Simulation summary

Cd₃MgSe₄ [P4̄3m, #215] by rev-vdW-DF2 -> atomic volume 28 Å³/atom
NiZrSb [P6₃mc, #186] by r2SCAN -> atomic volume 18 Å³/atom
Na₂SrC₂O₆ [P1, #1] by r2SCAN -> atomic volume 12 Å³/atom
WOSCl6 [P1] by r²SCAN+rVV10 -> atomic volume 24 Å³/atom